compound & space group & functional & remark & largest local magnetic moment (spin contribution) [Bohr magnetons] \\
\hline
SrCo2O3 & Cmmm & LAK & doubtful & 1.003 \\